DFT results

formula, case, method, remark, result
non-crystalline Al2O3 with 7.2 surface OH groups per square nanometer, "reaction [C2F3O2]* + MoO2Cl2 → Cl* + [C2F3O2]MoO2Cl* at a full inhibitor layer of CF3COOH (bound by CF3COOH + OH* → C2O2F3* + H2O; 3.6 per nm²), less one molecule per cell,, 1.11 nm² periodic slab model", r2SCAN+rVV10, one patch of a glass that a learned potential made; the slab has a lower form, partial charge of the reacting Al atom at the transition state from Bader analysis 2.58 e; partial charge of the reacting O atom at the transition state from Bader analysis -1.29 e; partial charge of the reacting Mo atom at the transition state from Bader analysis 2.59 e; partial charge of the reacting Cl atom at the transition state from Bader analysis -0.71 e
"AlN(10-10), with one NH2 on each top Al and one H on each top N", "reaction N-AlMe2* + NH3 + NH3 → N-AlMe(NH2)* + CH4 + NH3 (co-reactant's ligand exchange; following N-H* + AlMe3 → N-AlMe2* + CH4; the grafted Al is bonded to one N and one NH2 of the surface), 0.93 nm² cell", r2SCAN+rVV10, -, QTAIM (Bader) charge of the reacting Al atom at the transition state 2.49 e; QTAIM (Bader) charge of the reacting C atom at the transition state -0.56 e